With GGA-PBEsol, we obtain for RuCoNi2 (space group Imm2) (-1.5% uniaxial strain along [001]) a longest distance from Co to its first shell of neighbours of 2.532 Å and a mean transverse strain of 0.420 %.
With r²SCAN, we obtain for C<sub>4</sub>Ge<sub>5</sub>Si<sub>7</sub> (space group Pm, monoclinic) a volume of 15.6 Å³/atom.